First-principles data

Calculations on the LaRhO3(110)/BaCu2O2(100) interface with r2SCAN+rVV10 with HSE06 band edges yield an E_v(LaRhO3) - E_v(BaCu2O2) of 0.04 eV and an E_c(LaRhO3) - E_c(BaCu2O2) of -0.40 eV.
With r2SCAN+rVV10 with HSE06 band edges, we obtain for ZnSnSb2(110) covered by Mo(110) (remark: this method failed a lab check: a barrier's change between two metals on one substrate) an n-SBH of 0.14 eV and a p-SBH of 0.22 eV.
Calculations on largely disordered HfOs on amorphous HfO2 with r2SCAN with HSE06 band edges (remark: a learned potential made the glass; doubtful) yield a p-SBH of 4.065 eV.
Calculations on Ag(111) on ZnF2(110) (rutile structure) with r2SCAN+rVV10 yield an interface distance d_int of 2.09 angstrom.
Calculations on the PbSe(110)/Ca2SiO4(100) interface with r2SCAN+rVV10 with HSE06 band edges yield an E_v(PbSe) - E_v(Ca2SiO4) of 3.02 eV.
Calculations on a vertical HgI2/GaSe heterostructure of monolayers with r2SCAN+rVV10 with HSE06 band edges yield an E_c(HgI2) - E_c(GaSe) of -0.518 eV.
With r2SCAN+rVV10 with HSE06 band edges, we obtain for the CdSnAs2(110)/AgAlTe2(110) interface (remark: not checked against measurements) an E_v(CdSnAs2) - E_v(AgAlTe2) of 0.31 eV and an E_c(CdSnAs2) - E_c(AgAlTe2) of -1.46 eV.
With r2SCAN+rVV10 with HSE06 band edges, we obtain for Pnma SrZrO3(010) on F-43m SiGe(110) an E_v(SrZrO3) - E_v(SiGe) of -3.41 eV and an E_c(SrZrO3) - E_c(SiGe) of 0.88 eV.